Computed values

formula	space group	system	measured	functional	result
tetragonal Cs2AgAuCl6	I4/mmm	(1 0 0) facet, t_film = 3.6 Å	-	HISS+SOC	calculated direct gap Eg,dir 3.211 eV
Y2PdGa2	C2/m	Zn substituting for Ga (4-fold site), 8.33% Zn	-	r²SCAN	a 10.63 angstrom; b-axis lattice constant 4.309 angstrom; c-axis length 10.53 angstrom; average distance from the impurity site to the 4 nearest atoms 2.632 angstrom; relative change in mean atomic volume -0.113 %
monoclinic La3Al3TlSn2	Cm	-	-	GGA-PBEsol	V/N 26.2 Å^3/atom
trigonal GeBi4Te7	P-3m1	substitutional Cl on the Te site (site 2 of 4), site fraction 1/21	undoped GeBi4Te7 (P-3m1): band gap 0.21 eV (electrical resistivity)	DFT-LDA	calculated widest band gap in the vicinity of the Fermi level 0.382 eV; calculated E_gap (HOMO-LUMO) 0.000 eV